an O vacancy with added 2 H near the interface of SiO2 on the polar faces of 4H-SiC (model 3), 0.8 Å into the amorphous SiO2 from interface 1, the Si face, (0001), of 4H-SiC against SiO2 | HSE06 (remark: one site in one model; shallow levels aren't counted) | stable charge state q at E_F = E_V (4H-SiC) 2 e | stable charge state at the CBM of 4H-SiC 0.00 e